Simulation summary

Crystal & Case & Functional & Shortest Rh-Rh distance within the cluster [Å] & Shortest distance to a surface Si atom [Å] & Net Bader charge on the cluster [e] & Net Hirshfeld spin moment on the cluster [μB] & Adhesion energy against the free cluster frozen in this shape (positive if bound) [eV] \\
\hline
4-atom Rh cluster on α-cristobalite SiO$_{2}$(101) at 4.9 Cl nm⁻² & minimum-energy piled-up or vertical arrangement & r²SCAN+rVV10 & 2.40 & 2.38 & 0.05 & 0.0 & 2.08 \\